{"formula": "ordered Ga₀.₂₅Al₀.₇₅Sb", "sg": "P4̄3m, no. 215", "xc": "HSEsol", "static k value": 12.1}